Crystal	Space group	System	Theory	Calculated electronic band gap [eV]
LaLiCdAs2	P3m1	-0.75% biaxial strain in the (0001) plane	mTASK	1.73